Simulation summary

At the GGA-PBEsol level, the (100) surface plane of orthorhombic ZrVP in Pnma, orthorhombic (9.8-Å-thick slab) shows a density of states within about 0.2 eV of the Fermi energy of 0.685 states/eV per atom.

At the GGA-PBEsol level, a neutral interstitial O atom (O_i) in hexagonal boron monophosphide in P-6m2, hexagonal (36-atom cell, P-rich growth conditions) (remark: doubtful: it includes the strain energy of another functional's geometry) shows an E_f of -1.26 eV.

According to GGA-PBEsol, the (010) surface of BaScGa8 in C2/m (6.9 Å film) has an average nearest-neighbor distance of 2.682 Å, an extent of the slab's atomic coordinates along the surface normal of 4.882 Å and a shortest interatomic distance of 2.535 Å.

At the r²SCAN level, a neutral Mo vacancy in NbMoS2Se2 in P-6m2 (24-atom cell, from the pure elements) (remark: doubtful: it includes the strain energy of another functional's geometry) shows an E_f of 5.38 eV.

At the GGA-PBE level, rhombohedral BiSbTe3 in R3m, rhombohedral (remark: doubtful: the gap is so narrow that the bands may be crossed or inverted) shows a calculated band-gap energy of 0.08 eV.

At the GGA-PBE level, the (100) surface plane of orthorhombic Cu2CoO3 in Pmmn, orthorhombic (5.7-Å-thick slab) (remark: not the ground state) shows an E_surf of 0.50 J m-2.

At the HSE06@PBE level, the (010) surface of CdZnTe2 in Cm (6.6 Å film) shows a valence band maximum below the vacuum level of 5.70 eV.

According to GGA-PBEsol, Ti2HgC2 in P4mm has a density of states within about 0.4 eV of the Fermi energy of 0.315 states/eV per atom.

According to GGA-PBEsol, a neutral F vacancy (site 4 of 4) in CsAs4F13 in I-4 (36-atom cell) (remark: doubtful) has a maximum local spin moment of 0.133 μB.

At the MACE-MPA-0 (machine-learned potential) level, trigonal ordered K1.5Na0.5TeO4 in P-3m1, trigonal shows a volume of 18.7 A^3/atom.

At the GGA-PBEsol level, tetragonal InPb4Te5 in I4/mmm, tetragonal shows an a-axis lattice constant of 4.517 Å, a c lattice constant of 32.05 Å, a density of 8.033 g/cm3, an average nearest-neighbor distance of 3.178 Å and a shortest interatomic distance of 3.141 Å.

According to SevenNet-0 (machine-learned potential), an O atom occupying a N lattice site (ON) (site 4 of 4) in trigonal tritin tetranitride in P31c, trigonal (1/16 substitution) has a ΔE_sub of -2.98 eV.